Calculated properties

HSE06 predicts that Fe3B2 (space group P4/mbm) has a magnetic moment of 1.5 μB per atom.
LDA predicts that LiAgScAlSe4 (space group I-4, No. 82) (remark: doubtful: it includes the strain energy of another functional's geometry) has an energy of mixing from LiAgAl2Se4 and LiAgSc2Se4 in the I-4 structure of 5.276 meV/atom.
HSE06+D3(BJ) predicts that the nickel tantalum sulfide NiTa2S6 (space group C2/m, No. 12) (remark: doubtful: it includes the strain energy of another functional's geometry) has a formation energy of -1.1 eV per atom.
r²SCAN predicts that Si-site Co (CoSi) in gamma-pentaniobium trisilicide (substituted fraction x = 1/12) has a density of states within about 0.4 eV of the Fermi level of 0.658 states/eV per atom.
PET-OMat-S (machine-learned potential) predicts that an isolated sheet of SnPt3S2Se6 (space group Pm, No. 6) (1 monolayer) (remark: doubtful: it includes the strain energy of another functional's geometry) has a formation energy of -0.4 eV per atom.
r²SCAN predicts that the (10-10) surface of Au5Sn (space group R32) (7.4 Å film) (remark: doubtful: it includes the strain energy of another functional's geometry) has a surface energy of 0.8 J/m².
mBEEF gives a neutral Se-on-S antisite (next to 3 Ta) in HfTaS2Se2 (space group P3m1) (24-atom cell) a density of states within about 0.4 eV of the Fermi level of 0.329 states/eV per atom.
LDA predicts that the Ni-Cu compound Ni7Cu2 (space group P-31m, No. 162) has a density of states within about 0.2 eV of the Fermi level of 1.590 states/eV per atom, a spin polarisation near the Fermi level of -67.36 % and a largest spin moment on one atom of 0.497 μB.
HSE06 predicts that Cu-site Co (CoCu) in La-Cu-Zn-Ga compound LaCuZnGa2 (space group I-4m2, No. 119) (substituted fraction x = 1/5) has a substitution energy of -0.1 eV.
LDA predicts that a neutral vacancy on the Sb sublattice (VSb) (next to 1 Se and 5 Te) in a sheet of Sb6SeTe8 (30-atom supercell) has a work function of 4.9 eV.
LDA gives the Ag-Al compound Ag4Al3 (space group Immm, No. 71) a density of states within about 0.2 eV of the Fermi level of 0.290 states/eV per atom.
vdW-DF2 gives the (101) surface of CaLaCo4As4 (space group P4/mmm) (14.8 Å film) a work function of 4.7 eV.
SevenNet-0 (machine-learned potential) gives Ga2AlP3 (space group F222) a formation energy of 0.0 eV per atom.
MACE-MPA-0+D3(BJ) (machine-learned potential) predicts that the (010) surface of ordered In0.2Ga0.2Al0.6P (space group Imm2, No. 44) (7.8 Å thick layer) has a surface energy of 1.0 J/m².
r²SCAN predicts that Mo-site Re (Re_Mo) (next to 2 Mo and 6 V) in V-Mo compound V3Mo4 (space group R-3, No. 148) (substituted fraction x = 1/16) has a lattice constant a of 11.48 Å, a lattice constant c of 5.323 Å, a mean distance from the doped site to its 8 nearest neighbours of 2.657 Å and a change in volume per atom of -0.206 %.
r²SCAN gives the (010) surface of ordered Cs0.4Li0.6At (space group C2/m, No. 12) (4.8 Å thick layer) an electron affinity of 2.0 eV.